Simulation summary

Q: What does r2SCAN+rVV10 give for a free-standing (101) film of 12 cation layers cut from polar orthorhombic (Pca21) HfO2 (polar axis c, with 1 × (OH⁻ added on the positive face and H⁺ added on the negative face) per 36 Å² cell) (remark: not checked against measurements; the bare film is only metastable)?
A: The adsorption energy ΔE_ads of H2O on the bare slab, normalized per pair of surface charges added (negative if stabilizing) is -4.387 eV.

Task: estimate the DFT (PBEsol) result for diffusion of the pair of substitutional B and a vacancy on Si sites along the (112)[1-10] symmetric tilt grain boundary in C11b MoSi2 (remark: not checked against measurements).
Answer: migration energy barrier in the [1-10] direction 2.26 eV, migration energy barrier in the [11-1] direction 2.53 eV, minimum migration barrier over directions, relative to the bulk value 1.64 eV and migration barrier in the easiest direction minus the bulk's, plus the segregation energy -1.59 eV

Q: What does PBEsol on HSE06 geometries give for Be on Ga's site next to Si on Ga's site in beta-Ga2O3 [C2/m] (charge +1, spin 1/2, on the Ga site with 4 O at a mean 1.84 Å and the Ga site with 4 O at a mean 1.84 Å, about Cs symmetry, nucleus: Ga with 6 O at 1.90 to 2.06 Å, 2.06 Å from the atom with the most spin, mean of 2 alike)?
A: The ⁶⁹Ga quadrupolar coupling constant CQ is -16.2 MHz and the spin-up minus spin-down electron count in the atom's Voronoi cell is -0.005 electrons.

Task: estimate the DD-r2SCAN result for the As_{Ga}–Cu_{Ga} complex in GaAs (gallium arsenide) (in its lowest form at each charge).
Answer: transition level ε(0/−) measured from the VBM 0.96 eV, pressure coefficient of the (0/-1) transition level relative to the valence band maximum 23 meV/GPa and pressure derivative of the (0/-1) level depth below the conduction-band minimum 91 meV/GPa

Q: What does ωB97M-V/C-PCM//B3LYP-D4 give for Si–O bond cleavage in SiH(GeH3)2-OH (a cluster model of SiGe) by F⁻ in aqueous solution (3 further explicit waters, etchant at 1 mol/L, an alternative to the lowest path found, associative path) (remark: this method missed its lab check; rough, as a constrained structure stands in for a saddle)?
A: The Gibbs free energy of activation ΔG‡ at 25 °C for the greatest climb from the reactants or any previously reached minimum is 94.2 kJ/mol.

Q: What does ωB97M-V/SMD//B3LYP-D4 give for Si-H scission in the SiGe cluster model SiH(GeH3)2-H by H2O, assisted by NH3, in water (3 further explicit waters, etchant at 1 mol/L, associative path) (remark: this method missed its lab check)?
A: The free energy of the pre-reaction complex with respect to the isolated reactants at 25 °C is 28.9 kJ/mol, the ΔG‡(TS1) vs. separated reactants (Si–O formation + H transfer, 25 °C) is 80.7 kJ/mol, the relative Gibbs energy of intermediate 1 (adduct, 25 °C, separated reactants = 0) is 63.5 kJ/mol, the Gibbs energy of the 2nd intermediate with respect to the infinitely separated reactants at 25 °C (bond ruptured, new group attached to the centre) is 102.7 kJ/mol and the free energy of the product complex with respect to the isolated reactants at 25 °C is -27.8 kJ/mol.

Task: estimate the r2SCAN meta-GGA result for an O atom (bonded to 1 In and 3 Zn; 2.96 Å from the defect) at an O vacancy (charge 0; the missing O was bonded to 4 Zn; nearest metals Zn at 1.6 Å, Zn at 1.9 Å, Zn at 1.9 Å, Zn at 3.0 Å and In at 3.6 Å) in amorphous phase of In-Ga-Zn-O with 1:1:4 cation stoichiometry (remark: not checked against measurements; a learned potential made the glass; with the core hole its sign may differ).
Answer: O 1s binding energy shift in the initial-state approximation, relative to the O mean in the pristine film 0.32 eV and initial-state O 1s core-level binding energy shift relative to the same atom in the defect-free structure 0.03 eV

Task: estimate the ωB97X-D3(BJ) result for the gas-phase ligand exchange Si(CH3)3[N(CH3)2] + GeH4 ⟶ SiH(CH3)3 + GeH3N(CH3)2.
Answer: length of the newly formed Si–H bond in the first product 1.49 Å, Mayer bond order of the first product's new silicon–hydrogen bond 0.94, Hirshfeld partial charge on the Si atom of the first product 0.36 e, r_Ge–N (new bond in product 2) 1.84 Å, Mayer bond order between the newly bonded Ge and N atoms in the second product 1.00 and Ge Hirshfeld charge (product 2) 0.33 e

Q: What does LDA on r2SCAN+rVV10 geometries give for Al in place of Hf at the 180° domain wall on (010) in polar orthorhombic (Pca21) HfO2 (with the tetragonal pattern kept and the polar layers in register, at +1% biaxial strain across the polar axis, charge -1, defect at (0, 0, 0) of the non-polar parent's cell, one defect per 53 Å² of wall, wall moving with oxygen staying in its cation tetrahedron) (remark: not checked against measurements; may be far too low, as this method favours a form midway through the step)?
A: The domain-wall motion barrier without the defect, for the same wall area is 0.255 eV.

Q: What does G0W0@ωB97X-D3(BJ)//ωB97X-D3(BJ) give for gaseous GaMe3(PMe3) (name: trimethyl(trimethylphosphine)gallium) (remark: not checked against measurements)?
A: The binding energy of occupied level 2, counted from the highest, with levels of like energy grouped is 9.2 eV, the binding energy of occupied level 3, counted from the highest, with levels of like energy grouped is 12.7 eV, the binding energy of occupied level 4, counted from the highest, with levels of like energy grouped is 12.7 eV, the binding energy of occupied level 5, counted from the highest, with levels of like energy grouped is 13.1 eV, the binding energy of occupied level 6, counted from the highest, with levels of like energy grouped is 14.4 eV and the binding energy of occupied level 7, counted from the highest, with levels of like energy grouped is 14.9 eV.

Task: estimate the LAK on r2SCAN geometries result for an O atom (bonded to 2 In and 2 Ga; 3.54 Å from the defect) at an O vacancy holding two H (charge 0; as two H on metals; the missing O was bonded to 1 In and 2 Ga; nearest metals Ga at 2.1 Å, In at 2.1 Å, Ga at 2.4 Å, Ga at 3.2 Å and In at 3.7 Å) in amorphous In-Ga-Zn oxide (In:Ga:Zn = 3:2:1) (remark: such values missed their lab check; a learned potential made the glass).
Answer: ¹⁷O C_Q 3.08 MHz

Q: What does HSE06-D3(BJ)//r2SCAN+rVV10 give for the reaction Si(SiH3)4(g) + H* → Si(SiH3)3* + SiH4(g) (exchange with a surface group; the two bonds swap partners) at a surface Si atom on H-covered Si(001)-2×1 (2.36 nm² cell) (remark: not checked against measurements)?
A: The intrinsic activation energy (adsorbed state to transition state) is 2.56 eV, the transition state energy ETS referenced to the non-interacting reactants is 1.78 eV, the reverse barrier from the adsorbed products is 2.68 eV and the effective barrier with desorption included (largest climb from any state to a later one along the reaction path) is 2.56 eV.

Q: What does ωB97X-D3(BJ) give for gaseous Y(iPr)Cl2⁻ (doublet, anion of: dichloro(isopropyl)yttrium)?
A: The Hirshfeld charge of the yttrium atom is 0.17 e, the isopropyl Hirshfeld charge is -0.37 e, the charge on each chlorine atom by Hirshfeld partitioning is -0.40 e, the Hirshfeld spin population on the Y atom is 0.85, the summed Hirshfeld spin population over the iPr ligand atoms is 0.12 and the spin population (Hirshfeld) of each chlorine atom is 0.02.

Task: estimate the PBEsol ΔSCF on r2SCAN+rVV10 geometries result for a C atom (bonded to H and 2 C, and to 2 Mo of the surface) of intact adsorbed 2,2,6,6-tetramethyl-3,5-heptanedione (enol) on clean Mo(110) (coverage 0.65 per nm²) (remark: not checked against measurements).
Answer: core-level C 1s binding-energy shift (relative to C bonded to H and 2 C in gaseous Hthd, after adding the adsorbate-free surface's work function) -0.66 eV

Q: What does DD-PBE0 on HSE06 geometries give for Be on Zr's site in monoclinic ZrO2 [P21/c] (charge -1, spin 1/2, about C1 symmetry, nucleus: Zr with 7 O at 2.05 to 2.21 Å, 2.2 Å from the atom with the most spin) (remark: this charge is never the stable one)?
A: The e²qQ/h (⁹¹Zr) is -29.9 MHz and the spin-up minus spin-down electron count in the atom's Voronoi cell is -0.015 electrons.

Task: estimate the rev-vdW-DF2//r2SCAN+rVV10 result for PH3 adsorbed on GaN(0001), with H on three in four of the top Ga atoms (coverage 0.95 per nm², intact) (remark: not checked against measurements; the slab has an unscreened polarization field).
Answer: E_slab+ads − E_slab − E_ads,free -1.15 eV

Q: What does r2SCAN meta-GGA give for an O atom (bonded to 4 Zn; 3.19 Å from the defect) at interstitial H (charge +1; as a hydroxyl; nearest metals Zn at 2.4 Å, Ga at 2.5 Å, Zn at 2.6 Å, Zn at 2.6 Å and Zn at 2.8 Å) in amorphous gallium-zinc oxide (1:5 Ga:Zn) (remark: such values missed their lab check; a learned potential made the glass; includes a lasting rearrangement of the glass)?
A: The ¹⁷O C_Q is 2.70 MHz and the quadrupole asymmetry parameter η is 0.77.

Task: estimate the LAK on r2SCAN geometries result for an O atom (bonded to 3 Ga; 3.50 Å from the defect) at interstitial H (charge -1; as a hydroxyl; nearest metals Ga at 2.5 Å, Ga at 2.6 Å, In at 2.8 Å, In at 3.0 Å and In at 3.1 Å) in amorphous In-Ga oxide (In:Ga = 1:2) (remark: such values missed their lab check; a learned potential made the glass; metals trap two of the electrons, and in HSE06 such forms are almost never as stable as charge +1; includes a lasting rearrangement of the glass).
Answer: ¹⁷O C_Q 5.36 MHz

Task: estimate the transition-state theory on HSE06-D3(BJ)//r2SCAN+rVV10 result for the etch step (*O)3SiF + Cl2(g) → (*O)2SiClF + *OCl (Cl2 breaking the Si-O back bond) on single-silanol-terminated (101) surface of α-cristobalite SiO2 with a hydroxyl density of 4.9 nm⁻² (1.63 nm² cell) (remark: r2SCAN+rVV10 missed its lab check on barriers; a lower path may exist).
Answer: log10 of the reaction rate per free site in s⁻¹ from the gas phase at 1 Torr and 25 °C -55.4, log10 of the reaction rate per free site in s⁻¹ from the gas phase at 1 Torr and 250 °C -30.5, log10 of the reaction rate per free site in s⁻¹ from the gas phase at 1 Torr and 600 °C -17.1, log base 10 of the per-second reaction rate constant of the adsorbed species at 25 °C -50.7, log base 10 of the per-second reaction rate constant of the adsorbed species at 250 °C -23.6 and log base 10 of the per-second reaction rate constant of the adsorbed species at 600 °C -9.2

Task: estimate the r2SCAN meta-GGA result for an O vacancy with added 2 F near the interface of SiO2 on Si0.75Ge0.25(001) strained to Si (1.8 Å into the amorphous SiO2 from interface 1) (remark: one site in one model; its depth differs with its charge; not checked against measurements).
Answer: binding energy (positive if bound) relative to 2 separate atoms of interstitial F 5.3 Å into the amorphous SiO2 (Fermi level at the VBM of Si0.75Ge0.25) 4.33 eV, binding energy (positive if bound) relative to 2 separate atoms of interstitial F 5.3 Å into the amorphous SiO2 (Fermi level at mid-gap of Si0.75Ge0.25) 3.76 eV and binding energy (positive if bound) relative to 2 separate atoms of interstitial F 5.3 Å into the amorphous SiO2 (Fermi level at the CBM of Si0.75Ge0.25) 3.19 eV

Q: What does optB88-vdW//rev-vdW-DF2 give for the surface reaction H2O* + I* → HI* + OH* on an Al/Cu-terminated η2-CuAl(001) slab in the b < c < a axis setting (remark: the same calculation in rev-vdW-DF2 missed its lab check; a lower minimum lies just before the saddle)?
A: The E_act vs. separately adsorbed reactants is 1.01 eV.

Q: What does HSE06 on r2SCAN geometries give for an O atom (neighbours Zn at 1.88 Å (which has 3 O), Zn at 1.97 Å (4 O), In at 2.00 Å (4 O); 2.32 Å from the defect) at an O vacancy holding one H (charge 0; as H on metal; the missing O was bonded to 2 In and 1 Zn; nearest metals Zn at 1.9 Å, In at 1.9 Å, In at 2.9 Å, In at 2.9 Å and Ga at 3.2 Å) in amorphous phase of In-Ga-Zn-O with 4:2:3 cation stoichiometry (remark: a learned potential made the glass; this form is never the stable one in HSE06)?
A: The atomic s spin population ρs in the PAW sphere is 0.002 electrons and the p-orbital spin population in the atom's PAW sphere is 0.046 electrons.

Task: estimate the optB88-vdW//rev-vdW-DF2 result for NO on the COD-covered Ru(0001) surface (1.3 COD nm⁻²) (1.59 nm² cell, cod: 1,5-cyclooctadiene) (remark: the same calculation in rev-vdW-DF2 missed its lab check on clean surfaces; the clean surface's cell may differ in width).
Answer: change in adsorption energy relative to the clean surface (positive = weaker binding) -0.16 eV

Task: estimate the RPBE//rev-vdW-DF2 result for cod* -> cyclo[CH2CH2CHCHCH2CHCHCH]* + H* on rhodium (100) (cod: 1,5-cyclooctadiene) (remark: not checked against measurements).
Answer: reaction energy relative to isolated adsorbed species, without coadsorbate interactions -0.41 eV